r2SCAN+rVV10 predicts that Ba2ZnTeO6 in R-3m has a computed minimum vertical gap between the valence and conduction bands of 2.88 eV.